1. amorphous Ge13As39Se48: r2SCAN with HSE06's shift (remark: a learned potential made the glass) RI at 1550 nm 2.903
2. amorphous Sc50Ta50 oxide: r2SCAN+rVV10 (remark: a learned potential made the glass) mass density 6.590 g/cm³, E-modulus 125 GPa, mean coordination of the cations 6.09, avg. bond length 2.054 Å, formation energy E_f -3.39 eV per atom
3. amorphous Si0.39Al0.3La0.19Ta0.12O1.32N0.33: a learned potential mass density 4.283 g/cm³, atomic number density 73.57 atoms/nm³, average cation CN 4.838
4. amorphous 46.4SnO2·19Ga2O3·34.5ZnO: r2SCAN+rVV10 (remark: a learned potential made the glass) mass density 6.037 g/cm³, E-modulus 110 GPa, mean coordination of the cations 5.08, avg. bond length 1.996 Å, formation energy E_f -1.79 eV per atom